First-principles data

Task: estimate the DD-RSH-CAM result for the W interstitial in monoclinic hafnium oxide (remark: a lower state may be missing; spin-orbit coupling matters here, and is left out; less sure for a partly filled d or f shell; a charge may not be stable; this method missed its lab check).
Answer: trap level E_t − E_v (0/-) 5.91 eV and trap depth E_c − E_t (0/-) 0.93 eV

Task: estimate the G0W0@r2SCAN + r2SCAN+rVV10 relaxation energies result for Sc on Mo's site in 2H-MoTe2 (P63/mmc) (remark: less sure for a partly filled d or f shell; a charge may not be stable; not converged with the cell's size; not checked against measurements).
Answer: trap level E_t − E_v (2-/3-) 1.05 eV

Q: What does DD-RSH-CAM give for a Pt dopant on a La site in hexagonal lanthanum oxide (P-3m1) (remark: spin-orbit coupling matters here, and is left out; less sure for a partly filled d or f shell; r2SCAN misplaces the host's 4f levels; the host's gap may be too wide)?
A: The trap level E_t − E_v (+/-) is 2.30 eV, the trap depth E_c − E_t (+/-) is 3.93 eV, the trap level E_t − E_v (-/3-) is 4.03 eV and the trap depth E_c − E_t (-/3-) is 2.21 eV.

Task: estimate the DD-RSH-CAM result for Si on Mg's site in MgAl2O4 spinel (Fd-3m) (remark: the host's gap may be too wide).
Answer: trap level E_t − E_v (2+/0) 7.70 eV and trap depth E_c − E_t (2+/0) 1.54 eV

Task: estimate the DFT (r2SCAN) result for Zn on B's site in cubic BAs (F-43m) (in its lowest form at each charge) (remark: one charge would lose its carrier to a band; not checked against measurements).
Answer: trap level E_t − E_v (0/-) -0.07 eV, pressure coefficient of the (0/-1) charge transition level with respect to the valence band edge -1 meV/GPa and d[E_C − ε(0/-1)]/dP -6 meV/GPa

Task: estimate the DD-r2SCAN result for a defect pair of a substitutional N atom and a substitutional Si atom in germanium (lowest-energy configuration for each charge state) (remark: one charge would lose its carrier to a band).
Answer: trap level E_t − E_v (+/0) -0.07 eV, pressure coefficient of the (+1/0) charge transition level with respect to the valence band edge 36 meV/GPa and d[E_C − ε(+1/0)]/dP 12 meV/GPa

Task: estimate the hybrid DFT (HSE06) result for a P dopant on a N site in aluminum nitride (spin-polarized, total moment 1 μB at charge state +3 and 0 μB at charge state +2) (remark: the same atoms are lower as another defect).
Answer: trap level E_t − E_v (3+/2+) 0.27 eV and trap depth E_c − E_t (3+/2+) 5.33 eV

Q: What does r2SCAN+rVV10 with HSE06 band edges + a hydrogenic model with r2SCAN's band mass give for the K interstitial in rhombohedral bismuth selenide (remark: a lower state may be missing; spin-orbit coupling matters here, and is left out; this method missed its lab check)?
A: The trap level E_t − E_v (+/0) is 0.81 eV and the trap depth E_c − E_t (+/0) is 0.00 eV.

Q: What does hybrid DFT (HSE06) give for Nb on Zn's site in ZnTe (F-43m) (remark: spin-orbit coupling matters here, and is left out; less sure for a partly filled d or f shell; a charge may not be stable)?
A: The trap level E_t − E_v (0/2-) is 2.24 eV and the trap depth E_c − E_t (0/2-) is 0.08 eV.

Task: estimate the G0W0@r2SCAN + r2SCAN relaxation energies result for a Rh dopant on an Y site in Al3N4Y (Cm) (ordered alloy) (remark: less sure for a partly filled d or f shell; a charge may not be stable; an unsure finite-size correction; the carriers may be the host's own; the host's gap may be too narrow; not converged with the cell's size; not checked against measurements).
Answer: trap level E_t − E_v (3+/2+) -0.11 eV

Q: What does DFT (r2SCAN) give for a defect pair of a Mg dopant on a Si site and a Ti dopant on a Si site in β-silicon nitride (spin-polarized, total moment 1 μB at charge state -1 and 0 μB at charge state -2) (remark: this method missed its lab check)?
A: The trap level E_t − E_v (-/2-) is 0.82 eV and the trap depth E_c − E_t (-/2-) is 4.17 eV.

Q: What does DFT (r2SCAN) give for C on O's site next to interstitial Cu in α-Al2O3 (R-3c) (in its lowest form at each charge) (remark: not checked against measurements)?
A: The trap level E_t − E_v (0/-) is 4.36 eV, the pressure coefficient of the (0/-1) charge transition level with respect to the valence band edge is 16 meV/GPa and the d[E_C − ε(0/-1)]/dP is 34 meV/GPa.

Q: What does G0W0@r2SCAN + r2SCAN relaxation energies give for Pt on Si's site in ZrSiO4 (I41/amd) (remark: spin-orbit coupling matters here, and is left out; less sure for a partly filled d or f shell; an unsure finite-size correction; a charge may not be stable; the host's gap may be too narrow; not converged with the cell's size; not checked against measurements)?
A: The trap level E_t − E_v (3-/4-) is 5.20 eV.

Task: estimate the G0W0@r2SCAN + r2SCAN relaxation energies result for the Ag interstitial in rhombohedral lanthanum aluminate (remark: a lower state may be missing; less sure for a partly filled d or f shell; r2SCAN misplaces the host's 4f levels; the host's gap may be too narrow; not converged with the cell's size; not checked against measurements).
Answer: trap level E_t − E_v (3+/2+) 1.02 eV and trap level E_t − E_v (2+/+) 1.69 eV

Q: What does HISS give for the N interstitial in ordered Hf0.5Zr0.5O2 (Pc) (spin-polarized, total moment 1 μB at charge state -2 and 0 μB at charge state -3) (remark: one charge is never the lowest (negative U); the same atoms are lower as another defect; this method missed its lab check)?
A: The trap level E_t − E_v (2-/3-) is 3.40 eV and the trap depth E_c − E_t (2-/3-) is 3.10 eV.

Q: What does hybrid DFT (HSE06) give for a C dopant on an O site in rutile tin dioxide (P42/mnm) (spin-polarized, total moment 1 μB at charge state +3 and 0 μB at charge state +2) (remark: it has rearranged away from the named sites; the same atoms are lower as another defect)?
A: The trap level E_t − E_v (3+/2+) is 2.08 eV and the trap depth E_c − E_t (3+/2+) is 0.78 eV.

Q: What does DFT (r2SCAN) give for Mn on Ti's site in rutile TiO2 (P42/mnm) (net spin 3 μB at charge 0 and 4 μB at charge -1) (remark: depends on the cell's size; this method missed its lab check)?
A: The trap level E_t − E_v (0/-) is 1.40 eV and the trap depth E_c − E_t (0/-) is 0.82 eV.

Task: estimate the hybrid DFT (HSE06) result for a C dopant on a F site in cubic calcium fluoride (remark: an unsure finite-size correction; the host's gap may be too narrow).
Answer: trap level E_t − E_v (5+/3+) 2.74 eV and trap depth E_c − E_t (5+/3+) 6.70 eV

Q: What does DD-RSH-CAM give for interstitial W in Ge4Se3S (P-1) (an ordered alloy) (remark: a lower state may be missing; spin-orbit coupling matters here, and is left out; less sure for a partly filled d or f shell; this method missed its lab check)?
A: The trap level E_t − E_v (0/2-) is 1.07 eV and the trap depth E_c − E_t (0/2-) is 0.34 eV.

Task: estimate the r2SCAN+rVV10 with HSE06 band edges + a hydrogenic model with r2SCAN's band mass result for the B interstitial in rock-salt lead selenide (Fm-3m) (remark: a lower state may be missing; spin-orbit coupling matters here, and is left out; this method missed its lab check).
Answer: trap level E_t − E_v (+/0) 0.72 eV and trap depth E_c − E_t (+/0) 0.00 eV

Task: estimate the HISS result for a defect pair of a substitutional C atom and a substitutional Te atom in silicon (spin-polarized, total moment 1 μB at charge state +1 and 0 μB at charge state 0) (remark: this method missed its lab check).
Answer: trap level E_t − E_v (+/0) 0.81 eV and trap depth E_c − E_t (+/0) 0.62 eV

Task: estimate the DD-r2SCAN result for La on Hf's site next to N on O's site in HfSiO4 (I41/amd) (in its lowest form at each charge) (remark: the pair may not be bound; not checked against measurements).
Answer: trap level E_t − E_v (0/-) 2.86 eV, pressure coefficient of the (0/-1) charge transition level with respect to the valence band edge 0 meV/GPa and d[E_C − ε(0/-1)]/dP 25 meV/GPa

Q: What does r2SCAN with HSE06 band edges give for a Nb dopant on a Ga site in ordered Ga0.125Al0.875N (Cm) (ordered alloy) (remark: less sure for a partly filled d or f shell; the host's gap may be too narrow)?
A: The trap level E_t − E_v (2+/+) is 2.87 eV, the trap depth E_c − E_t (2+/+) is 2.36 eV, the trap level E_t − E_v (+/0) is 3.61 eV, the trap depth E_c − E_t (+/0) is 1.62 eV, the trap level E_t − E_v (0/-) is 5.07 eV and the trap depth E_c − E_t (0/-) is 0.16 eV.

Q: What does DD-RSH-CAM give for a vanadium dopant on a Nb site in rhombohedral lithium niobate (R3c) (remark: less sure for a partly filled d or f shell; the carriers may be the host's own; a charge may not be stable; this method missed its lab check)?
A: The trap level E_t − E_v (2+/0) is 2.22 eV and the trap depth E_c − E_t (2+/0) is 3.97 eV.

Task: estimate the DD-r2SCAN result for Ag on Ga's site in zinc-blende GaP (F-43m) (net spin 2 μB at charge 0 and 1 μB at charge -1) (remark: the spin is unsure).
Answer: trap level E_t − E_v (0/-) 0.52 eV and trap depth E_c − E_t (0/-) 1.83 eV

Task: estimate the r2SCAN+rVV10 result for an interstitial selenium atom inside an isolated WSe2 monolayer (2H polytype) with both in-plane lattice constants expanded by 4% (remark: depends on the cell's size; the same atoms are lower as another defect; such values missed their lab check).
Answer: trap level E_t − E_v (0/-) 1.33 eV, trap depth E_c − E_t (0/-) -0.21 eV and (0/-1) charge transition level relative to the vacuum level -4.08 eV

Q: What does DD-r2SCAN give for an Ir dopant on a Ge site in argutite (germanium dioxide) (spin-polarized, total moment 1 μB at charge state 0 and 0 μB at charge state -1)?
A: The trap level E_t − E_v (0/-) is 3.34 eV and the trap depth E_c − E_t (0/-) is 1.66 eV.

Task: estimate the DD-r2SCAN result for a defect pair of Si on the C site and a missing C atom in 4H-silicon carbide (C_k–C_k site pair, M(q = +2) = 0 μ_B, M(q = +1) = 1 μ_B).
Answer: trap level E_t − E_v (2+/+) 1.31 eV and trap depth E_c − E_t (2+/+) 2.20 eV

Task: estimate the hybrid DFT (HSE06) result for Re on Sn's site in alpha-SnO (P4/nmm) (remark: an unsure finite-size correction; spin-orbit coupling matters here, and is left out; less sure for a partly filled d or f shell; a charge may not be stable; this method missed its lab check).
Answer: trap level E_t − E_v (+/0) 0.11 eV and trap depth E_c − E_t (+/0) 0.22 eV

Q: What does r2SCAN+rVV10 with HSE06 band edges + a hydrogenic model with r2SCAN's band mass give for the Li interstitial in gamma-indium monoselenide (remark: a lower state may be missing)?
A: The trap level E_t − E_v (+/0) is 1.14 eV and the trap depth E_c − E_t (+/0) is 0.02 eV.

Task: estimate the G0W0@r2SCAN + r2SCAN relaxation energies result for Bi on Al's site in Ga7AlAs8 (F-43m) (an ordered alloy) (remark: spin-orbit coupling matters here, and is left out; not converged with the cell's size; not checked against measurements).
Answer: trap level E_t − E_v (2+/+) 0.41 eV and trap level E_t − E_v (+/0) 0.92 eV

Task: estimate the rev-vdW-DF2 result for Fe on Mo's site beside a vacancy of Se in free-standing monolayer 2H-MoSe2 (remark: its spin or shape changed in this method; such values missed their lab check).
Answer: trap level E_t − E_v (-/2-) 2.43 eV, trap depth E_c − E_t (-/2-) -0.94 eV and (-1/-2) charge transition level relative to the vacuum level -3.10 eV